Task: estimate the HSE06@PBE result for S5SeZn6 in P3m1, #156.
Answer: calculated widest gap near the Fermi level 2.779 eV and calculated gap between filled and empty levels 2.779 eV

Q: What does PBEsol+D3(BJ) give for a neutral fluorine vacancy in rutile F2Mg (Mg-rich case, periodic cell with 24 atoms) (remark: doubtful: it includes the strain energy of another functional's geometry)?
A: The defect formation energy is 1.56 eV.